Computed values

the gas-phase dissociative electron attachment e⁻ + SbOBr → SbBr + O⁻ by CCSD(T)//ωB97X-D3(BJ) (remark: not checked against measurements) → thermodynamic energy threshold E_thr at 0 K 3.09 eV
gas-phase dissociative electron attachment e⁻ + C6F5 → C6F4 (SMILES Fc1c#cc(F)c(F)c1F) + F⁻, parent molecule: pentafluorophenyl radical by B2GP-PLYP-D3(BJ)//ωB97X-D3(BJ) (remark: not checked against measurements) → thermodynamic energy threshold E_thr at 0 K 0.36 eV
gas-phase dissociative ionization e⁻ + CH2NMe2 → NMe2 + CH2⁺ + 2 e⁻, parent molecule: dimethylaminomethyl radical by r2SCAN-D4//ωB97X-D3(BJ) (remark: not checked against measurements) → thermodynamic energy threshold E_thr at 0 K 14.42 eV
gas-phase negative ion formation via e⁻ + WCl5(SH) → WCl4(SH)⁻ + Cl by ωB97M-V//ωB97X-D3(BJ) (remark: not checked against measurements; far from the other functionals) → thermodynamic energy threshold E_thr at 0 K -1.82 eV
gas-phase DEA pathway of InCl3(NH3) with InCl3⁻ as the ionic fragment and NH3 as the neutral fragment by r2SCAN-D4//ωB97X-D3(BJ) (remark: not checked against measurements) → thermodynamic energy threshold E_thr at 0 K -1.29 eV
gas-phase dissociative electron attachment e⁻ + SiI(NMe2)2 → Si(NMe2)2 + I⁻ by ωB97M-V//ωB97X-D3(BJ) (remark: not checked against measurements) → thermodynamic energy threshold E_thr at 0 K -1.60 eV
gas-phase electron-impact dissociative ionization e + GeI3 → GeI2⁺ + I + 2e by CCSD(T)//ωB97X-D3(BJ) (remark: not checked against measurements) → thermodynamic energy threshold E_thr at 0 K 9.92 eV
dissociation of an isolated SiCl3(OCH2CF3) molecule into SiCl2(OCH2CF3) and Cl⁻ upon capture of a free electron by B2GP-PLYP-D3(BJ)//ωB97X-D3(BJ) (remark: not checked against measurements) → thermodynamic energy threshold E_thr at 0 K 1.20 eV
the gas-phase dissociative electron attachment e⁻ + Ge(vinyl)2 → Ge(vinyl) + C2H3⁻ by r2SCAN-D4//ωB97X-D3(BJ) (remark: not checked against measurements) → thermodynamic energy threshold E_thr at 0 K 2.55 eV
gas-phase dissociative ionization e⁻ + MgEt(OH) → Mg(OH)⁺ + C2H5 + 2 e⁻ by r2SCAN-D4//ωB97X-D3(BJ) (remark: not checked against measurements) → thermodynamic energy threshold E_thr at 0 K 9.57 eV
gas-phase electron-impact dissociative ionization e + B(SiH3)Cl2 → B(SiH3)Cl⁺ + Cl + 2e by PBE0-D3(BJ)//ωB97X-D3(BJ) (remark: not checked against measurements) → thermodynamic energy threshold E_thr at 0 K 12.00 eV
gas-phase dissociative ionization e⁻ + Pd(allyl)H → PdH⁺ + allyl + 2 e⁻ by B2GP-PLYP-D3(BJ)//ωB97X-D3(BJ) (remark: not checked against measurements) → thermodynamic energy threshold E_thr at 0 K 10.98 eV
gas-phase dissociative ionization e⁻ + AlH2(NEt2) → AlH(NEt2) + H⁺ + 2 e⁻ by B2GP-PLYP-D3(BJ)//ωB97X-D3(BJ) (remark: not checked against measurements) → thermodynamic energy threshold E_thr at 0 K 17.15 eV
appearance of Br⁺ from gaseous AuBr2 under electron impact (co-products: AuBr + 2 e⁻) by ωB97M-V//ωB97X-D3(BJ) (remark: not checked against measurements) → thermodynamic energy threshold E_thr at 0 K 13.64 eV
gas-phase dissociative electron attachment e⁻ + Mg(allyl)2 → Mg(allyl) + allyl⁻ by B2GP-PLYP-D3(BJ)//ωB97X-D3(BJ) (remark: not checked against measurements) → thermodynamic energy threshold E_thr at 0 K 1.72 eV
gas-phase dissociative electron attachment e⁻ + InMe(SiMe3) → In(SiMe3) + CH3⁻ by CCSD(T)//ωB97X-D3(BJ) (remark: not checked against measurements) → thermodynamic energy threshold E_thr at 0 K 1.33 eV
NH2⁻ formation from gaseous HfCl3(NH2) by electron-induced ion-pair dissociation, leaving HfCl3⁺ by CCSD(T)//ωB97X-D3(BJ) (remark: not checked against measurements) → thermodynamic energy threshold E_thr at 0 K 11.70 eV
gas-phase electron-impact dissociative ionization e + TaO2I → TaO2⁺ + I + 2e by r2SCAN-D4//ωB97X-D3(BJ) (remark: not checked against measurements) → thermodynamic energy threshold E_thr at 0 K 11.93 eV
polar dissociation of an isolated CHI2 molecule to CI2⁺ and H⁻ by electron impact by ωB97M-V//ωB97X-D3(BJ) (remark: not checked against measurements) → thermodynamic energy threshold E_thr at 0 K 11.35 eV
appearance of Br⁺ from gaseous SbOBr3 under electron impact (co-products: SbOBr2 + 2 e⁻) by CCSD(T)//ωB97X-D3(BJ) (remark: not checked against measurements) → thermodynamic energy threshold E_thr at 0 K 14.01 eV
gas-phase ion-pair formation e⁻ + Cu(NEt2) → Cu⁻ + NEt2⁺ (rearranged) + e⁻ by B2GP-PLYP-D3(BJ)//ωB97X-D3(BJ) (remark: not checked against measurements) → thermodynamic energy threshold E_thr at 0 K 6.03 eV
gas-phase dissociative electron attachment e⁻ + InMeBr → InMe⁻ + Br by r2SCAN-D4//ωB97X-D3(BJ) (remark: not checked against measurements) → thermodynamic energy threshold E_thr at 0 K 2.21 eV
fragmentation of gaseous WCl2(NH2) into WCl2 and NH2⁻ upon electron capture by B2GP-PLYP-D3(BJ)//ωB97X-D3(BJ) (remark: not checked against measurements; a ground state's spin is unsure) → thermodynamic energy threshold E_thr at 0 K 3.70 eV
the gas-phase dissociative electron attachment e⁻ + TaS2 → TaS + S⁻ by CCSD(T)//ωB97X-D3(BJ) (remark: not checked against measurements; a ground state's spin is unsure) → thermodynamic energy threshold E_thr at 0 K 3.12 eV